BaZnInBi2 (No. 12) | r2SCAN+rVV10 | bare conduction-electron plasma energy Ep 2.96 eV | minimum unscreened plasma energy over polarizations 1.10 eV | first (lowest) plasmon energy 10.51 eV | solar absorptance αs (opaque) 47 % | visible light transmission (VLT) through a 10 nm film 23 % | width of the hyperbolic region 0.19 eV
Ca4ScAg5 (No. 123) | r2SCAN | bare conduction-electron plasma energy Ep 5.28 eV | minimum unscreened plasma energy over polarizations 4.64 eV | first (lowest) plasmon energy 10.41 eV | −ε1/ε2 at 633 nm 1.0 | solar absorptance αs (opaque) 31 % | visible light transmission (VLT) through a 10 nm film 51 %
Sr2Cu4Sn3Ge (P-4m2) | r2SCAN | bare conduction-electron plasma energy Ep 5.44 eV | minimum unscreened plasma energy over polarizations 4.25 eV | first (lowest) plasmon energy 12.61 eV | −ε1/ε2 at 633 nm 0.92 | solar absorptance αs (opaque) 35 % | visible light transmission (VLT) through a 10 nm film 50 %
Ti2CuSi4 (Cmcm) | r2SCAN | bare conduction-electron plasma energy Ep 2.87 eV | minimum unscreened plasma energy over polarizations 1.71 eV | first (lowest) plasmon energy 19.16 eV | solar absorptance αs (opaque) 45 % | visible light transmission (VLT) through a 10 nm film 19 % | width of the hyperbolic region 0.00 eV